B5PbSc3 (space group P-6m2, no. 187), (0001) surface plane / r²SCAN / E_vac − E_F 4.38 eV
beryllium diboride (space group P6/mmm, no. 191) / r2SCAN+rVV10 / ΔH_f 0.14 eV/atom [observed: BeB2 (phase not stated): formation enthalpy = -15.5 kcal/mol (298 K)]
HILa5Si2 (space group I4/mcm, no. 140) / r²SCAN / ΔH_f -0.76 eV/atom
CdGa2P4Si (space group Pmn21, no. 31), (230) surface plane / r2SCAN+rVV10 / surface energy γ 0.86 J/m2
B2C2Ca (space group P4/mbm, no. 127) / r²SCAN / volume 10.7 Å³/atom
Mo3O12Sb2 (space group Pbcn, no. 60) / r²SCAN / volume 19.3 Å³/atom
C5Mo3Zr2 (space group Cmcm, no. 63), (010) surface plane / r²SCAN / surface energy γ 2.47 J/m2
ordered In0.5Ga0.5As (space group Pca21, no. 29) / HSE06 with spin-orbit coupling / E_g,dir − E_g (HSE06+SOC) 0.00 eV / HSE06 band gap reduction due to spin-orbit coupling 0.12 eV
B8 barium oxide / the study of doping limits (r2SCAN, against HSE06's band edges) / lowest Fermi level attainable by p-type doping, referenced to the VBM 0.21 eV / n-type doping limit below the CBM -0.38 eV
LiNb12C9S6 (space group P-31m) / r²SCAN / G 71 GPa / Young's modulus of elasticity 174 GPa
double perovskite Ba2InO6Sb / HSE06 / calculated band-gap energy 2.59 eV
Ag7Al7F32MgRu (space group P1, no. 1) / r²SCAN (remark: the magnetic order is undecided) / highest magnetic moment on any atom 2.81 Bohr magnetons / J_s 0.08 T / magnetic energy difference ΔE = E_other − E_FM (lowest-energy other order) 0.0 meV per magnetic atom
GaNaTe2 (space group P3m1, no. 156) / r2SCAN+rVV10 / net magnetization 0.00 μB per atom
GeAs2O7 (space group P21/c) / HSE06 / calculated band-gap energy 4.58 eV
LaNiO6SrTa (space group Pc, no. 7) / r2SCAN+U / bulk modulus B_0 160 GPa
FNdTe (space group P4/nmm, no. 129) / r2SCAN+rVV10 / volume 22.1 Å³/atom